DFT results

Compound  Symmetry  System  Functional  Remark  Work function [eV]
orthorhombic B₂ScTa (110) surface  Pmn2₁, orthorhombic  film thickness 8.4 Å  PBEsol  -  3.82
cubic FeGa (110) surface  Pm-3m, cubic  film thickness 8.1 Å  PBEsol  -  4.60
hexagonal GeMnPd (10-10) surface  P-62m, hexagonal  film thickness 16.0 Å  LDA  -  4.80
C  -  nitrogen at a substitutional site (N_C) in a sheet, with 12.5% nitrogen and +1.5% equibiaxial strain in the sheet plane  PBEsol  doubtful  3.60
YAl2Ge2  P-3m1  (11-20) surface, 4.2 Å film  LDA  -  4.04
LuNi2B2C  I4/mmm  (100) surface, 5.1 Å film  PBEsol  -  4.32
hexagonal Cr₃SeTe₂ (11-20) surface  P-6m2, hexagonal  film thickness 7.6 Å  PBE  -  4.21
monoclinic Fe₃Mn (010) surface  C2/m, monoclinic  film thickness 4.8 Å  LDA  doubtful  4.86